Computed values

Compound, Symmetry, Case, Theory, Remark, Result
polar orthorhombic (Pca21) HfO2 with Ba on 3.12% of the cation sites and Nb on 6.25% of the cation sites, -, "stress-free, one quasi-random Hf29Nb2BaO64 cell, single domain, axis 1 the long one and 3 along the polarization as counted from fluorite", LDA, not checked against measurements, "piezoelectric constant d33 -3.0 pm/V; piezoelectric constant d31 -2.2 pm/V; piezoelectric constant d32 -1.8 pm/V; piezoelectric constant d15 -1.5 pm/V; piezoelectric constant d24 9.0 pm/V; piezoelectric constant d33,f of a clamped film (along c) -4.36 pm/V"
wet-chemical step in which aqueous HF2⁻ breaks the Si-Br bond on post-halogen-etch silicon (modeled as the cluster Si(SiH3)3-Br), -, "plus 3 explicit H2O, etchant conc. 1 M, proceeding associatively", ωB97M-V/SMD//B3LYP-D4, this method missed its lab check, "Gibbs energy of the intermediate relative to the separated reactants (adduct, 25 °C) -24.0 kJ/mol; Gibbs energy of the product complex relative to the separated reactants (25 °C) -36.7 kJ/mol"
"stepped 4H-SiC(0001) surface with bilayer steps, H-terminated except at the reaction site", -, "reaction BH2* → BH* + H* (decomposition of an adsorbed fragment; the group's H moves to a surface C atom that is two bonds from its site) at two neighbouring atoms of a step's edge (C-BH2 and bare C), surface supercell of 2.62 nm²", r²SCAN+rVV10, -, H-C distance at the transition state (a bond that the reaction forms) 1.48 Å; B-H distance at the transition state (a bond that the reaction breaks) 1.51 Å; lower bound on the transition state's imaginary frequency 1453 cm-1
asymmetric 52.2° grain boundary (3 -4 0)/(2 -11 10) (Σ75) in bcc W, -, -, r²SCAN + Landauer transport, this method missed its lab check, specific resistance 1.63 fΩ m²; mean electron reflection probability (incident from the (3 -4 0) grain) 56.8 %; mean electron reflection probability (incident from the (2 -11 10) grain) 57.2 %; Landauer conductance per area 0.3506 ×10¹⁵ S/m²
RuCl2(CO) adsorbed on Ru(0001), -, -, rev-vdW-DF2, "some starts fell apart, so it may be short-lived", Ru-Cl bond length within the adsorbate 2.35 Å
gas-phase bond fission of TeOF4 yielding TeF4 + O, -, -, r²SCAN-D4//ωB97X-D3(BJ), not checked against measurements, bond dissociation energy at 0 K 1.90 eV
amorphous In-Ga-Zn oxide (In:Ga:Zn = 1:1:2), -, "O atom (bonded to 1 In, 1 Ga and 1 Zn; 3.74 Å from the defect) at interstitial H (charge -1; as a hydroxyl; nearest metals Ga at 2.3 Å, Zn at 2.4 Å, Zn at 2.5 Å, Ga at 2.6 Å and In at 2.8 Å)", r2SCAN, "such values missed their lab check; a learned potential made the glass; metals trap two of the electrons, and in HSE06 such forms are almost never as stable as charge +1; includes a lasting rearrangement of the glass", quadrupole coupling C_Q of ¹⁷O 5.87 MHz; field-gradient asymmetry η 0.25
gaseous WF5(NEtMe), -, name: (ethylmethylamido)pentafluorotungsten, binary-encounter-Bethe (BEB) theory on Hartree-Fock orbitals with an ωB97M-V threshold, not checked against measurements; Hartree-Fock's electronic state may differ from DFT's, "electron-impact ionization rate coefficient (Maxwellian electrons, kT = 2 eV) 1.2e-16 m³/s; electron-impact ionization rate coefficient (Maxwellian electrons, kT = 3 eV) 1.2e-15 m³/s; electron-impact ionization rate coefficient (Maxwellian electrons, kT = 5 eV) 1e-14 m³/s; electron-impact ionization rate coefficient (Maxwellian electrons, kT = 10 eV) 7.6e-14 m³/s"
pristine RuAl (110) facet, -, "Cl atom (in ClSi; bonded to Si) of reacted SiH2Cl2 (split into ClSi (on Ru), 2 × H (on Ru) and Cl (on Al and Ru)), coverage = 1.00/nm2", PBEsol ΔSCF on r²SCAN+rVV10 geometries, not checked against measurements; other products may be lower, "core-level Cl 2p3/2 binding-energy shift (relative to Cl bonded to Si in gaseous SiH2Cl2, after adding the adsorbate-free surface's work function) -2.48 eV"
the gas-phase dissociative electron attachment e⁻ + YMeCl2 → YMeCl + Cl⁻, -, -, ωB97M-V//ωB97X-D3(BJ), not checked against measurements, thermochemical threshold energy at 0 K 1.82 eV
scandium-doped wurtzite GaN (41.7% of cation sites), -, "film orientation (0001), biaxial strain +1%, one Ga28Sc20N48 SQS, switching path: uniform, via layered hexagonal", r²SCAN+rVV10, not checked against measurements, "switching barrier 203.7 meV per formula unit; energy of the reversed state relative to the start, with the dopants left in place -1.5 meV per formula unit"
t-phase ZrO2 (space group P42/nmc) with 6.25 cation% Ga and 6.25 cation% Nb, -, "stress-free, Zr28Ga2Nb2O64 SQS supercell, one configuration", r²SCAN+rVV10, not checked against measurements, shortest edge of the pseudocubic cell 5.059 Å; middle edge of the pseudocubic cell 5.064 Å; longest edge of the pseudocubic cell 5.228 Å
reaction AlH(CH3)Cl* → AlHCl* + CH3* on Al-terminated γ-TiAl(110), -, -, RPBE//rev-vdW-DF2, -, activation barrier from the adsorbed reactant 0.53 eV; energy of the transition state relative to the gas-phase reactant -0.66 eV
adsorbate-free Rh (111) facet, -, "N atom (in C6H18N3Sn; bonded to 2 C and Sn, and to Rh of the surface; one of 2 alike) of reacted Sn(NMe2)4 (split into C6H18N3Sn (on Rh) and C2H6N (on Rh)), coverage = 1.01/nm2", PBEsol ΔSCF on r²SCAN+rVV10 geometries, not checked against measurements; other products may be lower, "core-level N 1s binding-energy shift (relative to N bonded to 2 C and Sn in gaseous Sn(NMe2)4, after adding the adsorbate-free surface's work function) 0.25 eV"
N_O defect near the interface between amorphous Al2O3 and the amorphous InGaZnO4 beneath it, -, "in the amorphous InGaZnO4, 2.7 Å away from interface 2", HSE06, one site in one model; a metastable level; the glass itself may hold the carrier; includes a wider rearrangement of the stack; this method missed its lab check, transition level above valence band of amorphous InGaZnO4 (+2/+1) 2.10 eV
Cu, Fm-3m, "Ru-S pair (Ru on Cu's site and S on Cu's site), 108-site supercell", RPBE on rescaled r²SCAN geometries, "not checked against measurements; only an order of magnitude, with no vibrational entropy", "log10 of the equilibrium pairing constant (the pairs' concentration over the product of the lone atoms', all per host atom, in dilute solution at 100 °C) 3.8; log10 of the equilibrium pairing constant (the pairs' concentration over the product of the lone atoms', all per host atom, in dilute solution at 400 °C) 2.7"
monoclinic Ca2GePt2, "C2/c, monoclinic", "r²SCAN geometry, b < c < a setting", LAK + Boltzmann transport with a constant relaxation time, the same calculation in r2SCAN missed its lab check on Hall coefficients for a constant mean free path; the mean Hall coefficient's sign depends on the scattering that is assumed; so anisotropic that a polycrystal's value can lie far from the mean, ordinary weak-field Hall coefficient at 295 K (negative if electron-like) (averaged over directions) 0.739 ×10⁻¹⁰ m³/C
hydroxylated anatase TiO2(001) at a terminal OH coverage of 4.7 nm⁻², -, "Ti atom (in Cl3Ti; bonded to 3 Cl, and to 2 O of the surface) of the adsorbed product of the step O-H* + TiCl4 → O-TiCl3* + HCl, coverage = 0.78/nm2", HSE06 ΔSCF on r²SCAN+rVV10 geometries, "not checked against measurements; the real surface's full reconstruction is left out; the product may have lower forms; less sure, as electrons probably drifted into a level that the hole pulls down; less sure for a transition metal in a compound", core-level Ti 2p3/2 binding-energy shift (relative to Ti bonded to 4 Cl in gaseous TiCl4) -1.43 eV
CHC_ads on molybdenum (321), -, -, rev-vdW-DF2, -, net Bader charge on the adsorbate -1.43 e; work function change on adsorption (one adsorbate per 1.11 nm²) -0.02 eV; highest harmonic wavenumber of the adsorbate 2928 cm-1
gas-phase dissociative ionization e⁻ + GaH(OEt) → Ga(OEt) + H⁺ + 2 e⁻, -, -, ωB97M-V//ωB97X-D3(BJ), not checked against measurements, thermochemical threshold energy at 0 K 14.45 eV
a-HfO2 with an OH site density of 6.7 sites/nm², -, "HfI4 adsorbed on a full inhibitor layer of acetylacetone (enol) (bound by Hacac + OH* → C5H7O2* + H2O; 3.3 per nm²), supercell area 1.19 nm², p_gas = 10 Pa", transition-state theory on optB88-vdW//r²SCAN+rVV10, "not checked against measurements; one patch of a glass that a learned potential made; the adsorbed precursor has a lower state, perhaps behind a barrier; with estimated vibrations", "log10 of the equilibrium fractional coverage by the intact molecule, ignoring reactions (250 °C) -7.8"
zinc-blende AsIn, "F-43m, cubic", "Sn(As), -1 charge state, 1 × 10²⁰ defects per cm³, excluding phonon scattering by free carriers", HSE06 (partly with r²SCAN force constants) + T-matrix and Boltzmann transport, the same calculation in r2SCAN missed its lab check on dopants that give free carriers; the defect's scattering is probably a little low, mean phonon-defect scattering rate from the force-constant change alone (0.5 THz) 0.029 ns⁻¹; mean phonon-defect scattering rate from the force-constant change alone (1 THz) 0.92 ns⁻¹; mean phonon-defect scattering rate from the force-constant change alone (1.5 THz) 43 ns⁻¹; mean phonon-defect scattering rate from the force-constant change alone (2 THz) 28 ns⁻¹
amorphous Si3N4 with surface densities of 4.3 NH2 and 4.3 NH per nm², -, "reaction N-H* + MoO2Br2 → N-MoO2Br* + HBr at a full inhibitor layer of acetic acid (bound by AcOH + NH2* → C2H3O2* + NH3; 4.3 per nm²), supercell area of 1.16 nm²", rev-vdW-DF2//r²SCAN+rVV10, not checked against measurements; its edge-sharing tetrahedra may be unusually reactive; one patch of a glass that a learned potential made; the slab has a lower form, "transition-state energy (relative to the separated reactants) 0.70 eV; activation barrier (from the adsorbed state) 1.45 eV; shift of the transition-state energy by the inhibitor (inhibited less uninhibited surface, each at its best site) 1.45 eV; reaction energy (from the separated reactants to the adsorbed products) 0.16 eV; reaction energy (from the separated reactants to the separated products) 0.10 eV"
zinc-blende AsGa, "F-43m, cubic", "Ge hopping between interstitial positions, path: the lowest for long-range travel, charge +2", PBEsol, the same calculation in r2SCAN missed its lab check, migration volume (positive if pressure raises the barrier) 7.4 Å³; slope of the migration barrier with tensile biaxial strain in the (001) plane (minimum over orientations) -39 meV/%; slope of the migration barrier with tensile biaxial strain in the (001) plane (maximum over orientations) -29 meV/%; slope of the migration barrier with tensile strain under uniaxial stress along [110] (minimum over orientations) -54 meV/%; slope of the migration barrier with tensile strain under uniaxial stress along [110] (maximum over orientations) 16 meV/%